DFT results

## WC-type NbN
AM05 results
remark: doubtful: it includes the strain energy of another functional's geometry
formation energy: -1.45 eV/atom
observed: NbN (phase not stated): formation enthalpy = -59 kcal/mol (298 K)

## SnSi5C6 (space group P3m1)
PET-OMat-S (machine-learned potential) results
formation energy: 0.01 eV/atom

## BiCd2AsS6 (space group P-31c, trigonal)
DFT (LDA) results
remark: doubtful: it includes the strain energy of another functional's geometry
formation energy: -0.27 eV/atom

## magnesium cadmium zinc selenide (MgCdZn2Se4) (space group Pm, monoclinic)
DFT-PBE results
formation energy: -0.81 eV/atom

## NaGaSeTe (space group P4mm)
DFT (r2SCAN) results
formation energy: -0.39 eV/atom

## lithium copper hydride (LiCuH2) (space group R-3m, rhombohedral), C2/m before relaxation
DFT-PBE results
formation energy: -0.12 eV/atom

## indium gallium aluminum nitride (In3GaAl2N6) (space group P3m1, trigonal), P3m1 ordered phase, 12% dissimilar pairs
PET-OMat-S (machine-learned potential) results
formation energy: -0.45 eV/atom

## lanthanum scandium oxide (LaScO3) (space group P3m1, trigonal)
DFT-PBE results
formation energy: -3.38 eV/atom